Within r2SCAN+U, Na3Co(NO2)6 (R-3) is found to have a specific heat at constant volume at 298 K of 0.904 J/(g K).